Calculations on AgAuO<sub>2</sub> (space group Pmmm) with HSE06 yield a calculated lowest direct bandgap of 1.04 eV, a calculated band gap with SOC of 0.63 eV and a calculated minimum direct band gap with spin-orbit coupling of 1.14 eV.
With HSE06, we obtain for Eu<sub>2</sub>TaN<sub>3</sub> (space group Cmc2<sub>1</sub>) a calculated lowest direct bandgap of 1.23 eV.
Calculations on Ca<sub>5</sub>CuO<sub>6</sub> (space group C2/m) with HSE06 yield a calculated lowest direct bandgap of 3.08 eV.
With HSE06, we obtain for PbAtBr2 (space group C2/m) a calculated lowest direct bandgap of 2.17 eV, a calculated band gap with SOC of 1.55 eV and a calculated minimum direct band gap with spin-orbit coupling of 1.59 eV.
With HSE06, we obtain for Rb3La2SmTe6 (space group C2/m) (remark: 4f levels left out) a calculated lowest direct bandgap of 2.56 eV.
Calculations on Ba<sub>3</sub>ZrTa<sub>4</sub>O<sub>15</sub> (space group P4/mbm) with HSE06 yield a calculated lowest direct bandgap of 3.82 eV, a calculated band gap with SOC of 3.81 eV and a calculated minimum direct band gap with spin-orbit coupling of 3.81 eV.
With HSE06, we obtain for LaAg<sub>3</sub>S<sub>3</sub> (space group R-3) a calculated lowest direct bandgap of 2.25 eV and a calculated band gap with SOC of 2.24 eV.
Calculations on Rb2ScPuS4 (space group P2/m) with HSE06 yield a calculated lowest direct bandgap of 2.24 eV.
In the lab, Zn2NF (phase not stated) shows a band gap of 2.8 eV. Calculations on Zn<sub>2</sub>NF (space group I-42d) with HSE06 yield a calculated lowest direct bandgap of 2.44 eV and a calculated band gap with SOC of 2.34 eV.
Calculations on Rb<sub>3</sub>CeNb<sub>2</sub>O<sub>8</sub> (space group P-3m1) with HSE06 yield a calculated lowest direct bandgap of 3.45 eV.
With HSE06, we obtain for Ba<sub>2</sub>HoPaSb<sub>4</sub> (space group P2/m) (remark: 4f levels left out) a calculated lowest direct bandgap of 0.35 eV.
Calculations on CsDyMgCl<sub>6</sub> (space group P312) with HSE06 (remark: 4f levels left out) yield a calculated lowest direct bandgap of 6.77 eV.
Calculations on Gd<sub>2</sub>PoS<sub>2</sub> (space group P-3m1) with HSE06 yield a calculated lowest direct bandgap of 2.51 eV and a calculated band gap with SOC of 1.62 eV.
With HSE06, we obtain for K2NaAlF6 (space group Fm-3m) a calculated lowest direct bandgap of 9.51 eV and a calculated band gap with SOC of 9.50 eV.
With HSE06, we obtain for NaYF<sub>4</sub> (space group P4/mmm) a calculated lowest direct bandgap of 9.46 eV and a calculated band gap with SOC of 9.21 eV.
Calculations on Mg<sub>5</sub>MnSe<sub>6</sub> (space group C2/m) with HSE06 yield a calculated lowest direct bandgap of 2.52 eV.